LaAgAl4Ge2 (10-10) [R-3m] (3.7 Å thick film) was studied in PBEsol, where its vacuum work function equals 4.3 eV.
A sheet of La2SnI2 [P-3m1] (3 layers) was studied in rVV10, where its EA equals 4.4 eV.
Neutral interstitial H in CaSb2O4 [C2/m] (vs. pure elements, 28 atoms/cell) was studied in SevenNet-l3i5+D3(BJ) (machine-learned potential), where its E_form equals 0.1 eV.
Within PET-OMAD-S (machine-learned potential), V3N2 (0001) [R-3c] (7.1 Å thick film) is found to have a surface energy σ of 3.0 J/m2.
BaLa2SnO6 (001) [P2_1/c] (13.1 Å thick film) was studied in HISS, where its EA equals 0.8 eV.
Within HSE06, SrCaO2 (110) [P4/mmm] (7.4 Å thick film) is found to have an ionisation energy of 4.5 eV.
Within r2SCAN, Ge incorporated on the N sublattice in SrNbNO2 [Ima2] (substitution level 1/6) is found to have a unit cell dimension a of 8.021 Å, a lattice constant b of 5.969 Å, a c lattice constant of 5.972 Å, an average nearest-neighbor distance at the doped site of 2.408 Å and an atomic volume change ΔΩ/Ω0 of 6.080 %.
Within r2SCAN+SOC, In incorporated on the Au sublattice (next to 8 Au and 2 Zn) in BaAu11Zn [C2/m] (with 9.09% indium) is found to have a density of states within about 0.4 eV of the Fermi energy of 0.249 states/eV per atom.
A neutral H interstitial in HfZn8 [I4/mmm] (27-atom cell, Hf-rich) was studied in HSE06 (remark: doubtful: it includes the strain energy of another functional's geometry), where its E_form equals 0.4 eV.
LaAuGaAl2 (100) [Imm2] (8.6 Å thick film) was studied in r2SCAN+SOC, where its surface energy σ equals 1.2 J/m2.
Zn4SSe2Te (11-20) [R3m] (6.0 Å thick film) was studied in rev-vdW-DF2 (remark: doubtful: it includes the strain energy of another functional's geometry), where its surface energy σ equals 0.4 J/m2.
Within SCAN+rVV10, a neutral Mo vacancy defect (next to 6 Te) in TaMoSe2Te2 [P3m1] (vs. pure elements, 36 atoms/cell) (remark: doubtful: it includes the strain energy of another functional's geometry) is found to have an E_form of 3.7 eV.